Simulation summary

At the DFT (PBEsol) level, the Si vacancy on Si-terminated C11b MoSi2(112) (top atoms shifted to the lowest form found in the cut's own cell) (remark: the same calculation in r2SCAN missed its lab check on pure metals' adatoms; may depend on the cell's size; this form of the face wouldn't be stable in equilibrium; may not be converged with the cell's size) shows an E_a of diffusion ∥ [11-1], formation energy included, stoichiometric crystal at 300 °C of 1.97 eV and an activation energy for diffusion perpendicular to [11-1] (formation + migration), stoichiometric crystal at 300 °C of 1.09 eV.